Simulation summary

We ran r²SCAN on La₄Te₃SeS₃ [#5] and found that its average La-site bond length (7 nearest neighbors) is 3.120 Å.
We ran HSE06 on YLa₃O₈ [#8] and found that its average La-site bond length (7 nearest neighbors) is 2.484 Å.